[ωB97X-D3(BJ)] gaseous Pt(CO)2(NMe3), name: dicarbonyl(trimethylamine)platinum: Hirshfeld atomic charge of Pt = 0.07 e, Hirshfeld group charge per coordinated carbonyl = -0.12 e, Hirshfeld charge of the N(CH3)3 ligand = 0.16 e
[harmonic transition-state theory on RPBE//rev-vdW-DF2] dissociation of adsorbed CH₂CN into CHCN* and H* on Al-terminated NiAl(100): log10(kf/s⁻¹) at 200 °C = -1.4, log10(kf/s⁻¹) at 300 °C = 1.3, log10(kf/s⁻¹) at 400 °C = 3.2, log10 of the backward rate constant in site⁻¹ s⁻¹ at 300 °C and unit coverages = 1.5
[PBEsol on r²SCAN geometries] MoP [P-6m2], interstitial Ta (remark: not checked against measurements; it pushes an atom of Mo off its site): Ta defect formation energy (reference: elemental bulk Ta) = 7.07 eV
[G₀W₀@r²SCAN + r²SCAN relaxation energies] rhombohedral ordered PbZr₀.₅Ti₀.₅O₃ [R3m], palladium incorporated on the titanium sublattice (Pd_{Ti}) (remark: less sure for a partly filled d or f shell; a charge may not be stable; the host's gap is unsure; not converged with the cell's size; not checked against measurements): acceptor level (0/-) above Ev = 2.16 eV
[r2SCAN meta-GGA] amorphous 1:3:6 indium-gallium-zinc oxide, In atom (neighbours O at 2.10, 2.11, 2.13, 2.21 and 2.29 Å; nearest metal Zn at 3.19 Å; 4.59 Å from the defect) at an O vacancy holding one H (charge 0; as H on metal; the missing O was bonded to 1 Ga and 3 Zn; nearest metals Zn at 1.5 Å, Zn at 1.9 Å, Zn at 2.3 Å, Ga at 2.5 Å and In at 3.6 Å) (remark: not checked against measurements; a learned potential made the glass; it may ionize in a larger cell; this method's Ga and In couplings were 30 to 70% too small in two measured radicals; the isotropic part lacks core polarization; this form is never the stable one in HSE06): ¹¹⁵In Fermi contact hyperfine coupling = 197 MHz, principal ¹¹⁵In hyperfine coupling constant of least magnitude = 192 MHz, principal value of A(¹¹⁵In) with the second-largest magnitude = 192 MHz, largest-magnitude principal value of the ¹¹⁵In hyperfine tensor = 206 MHz
[RPBE//rev-vdW-DF2] reaction Ti(NH3)CpCl* → Ti(HCl)(NH2)(Cp)* on N/Ti-terminated TiN(100) (remark: this method puts whole depositions too far uphill): reaction energy E_rxn, non-interacting separate adsorbates = 3.20 eV
[RPBE//r²SCAN+rVV10] chlorinated α-Al₂O₃ (0001) surface with 5.1 terminal Cl and 5.1 bridging OH per nm², reaction O-H* + HfCl4 → O-HfCl3* + HCl (first ligand exchange), computational cell spanning 1.37 nm^2 (remark: r2SCAN+rVV10 missed its lab check on barriers; includes a rearrangement after desorption): overall ΔE‡ including the desorption step (greatest rise from any state to any that follows it) = 3.91 eV
[HSE06 ΔSCF] SiO₂ film on the GaN(1-100) substrate, O atom (bonded to 1 Si at 1.58 Å and 1 Ga at 1.79 Å with an angle of 124°; 4.6 Å from the defect's centre; 0.6 Å into the amorphous SiO2 from the interface) at an O vacancy (charge 0; 1.4 Å into the amorphous SiO2 from the interface) in a stack (remark: atoms' shifts narrowly missed their lab check; one small model of the interface): O 1s core-level shift relative to the same atom in the defect-free structure = -0.08 eV